First-principles data

| compound | symmetry | functional | E_form [eV atom⁻¹] |
|---|---|---|---|
| MgNa2SiO4 | Pc | DFT-r2SCAN | -2.67 |